Calculations on tricarbonyl(trimethylenemethane)ruthenium adsorbed on a full inhibitor layer of butyltrihydroxysilane (bound by Si(nBu)(OH)3 → SiC4H11O3* + ½ H2; 5.4 per nm²), less one molecule per cell, on bare Cu(111) surface (simulation cell cross-section 1.48 nm²) with r2SCAN+rVV10 (remark: the reference layer relaxed to a lower form) yield a shortest distance from the molecule's O to an inhibitor's H of 2.66 angstrom, a precursor Ru height relative to the top of the undisturbed layer (highest heavy atom) of 2.7 angstrom and a net QTAIM (Bader) charge of the adsorbed species of -0.01 e.